{"compound": "Hg2SeTe", "space_group": "R3m", "system": "neutral Te vacancy, 28-atom cell, from the pure elements", "method": "DFT-PBEsol", "defect formation energy [eV]": 1.44}
{"compound": "InGa3Al2N6", "space_group": "#8", "system": "neutral aluminum vacancy defect (site 2 of 2), 36-atom host supercell", "method": "PBEsol+D3", "net spin moment of the cell [μB]": 2.989, "largest spin moment on one atom [μB]": 0.240}
{"compound": "SrAlGeH (11-20)", "space_group": "#156", "system": "thickness t = 8.5 Å", "method": "DFT-PBEsol", "surface energy [J/m²]": 0.98}
{"compound": "InAlO3 (010)", "space_group": "#9", "system": "thickness t = 12.3 Å", "method": "HSE06@PBE", "calculated smallest direct gap [eV]": 3.708}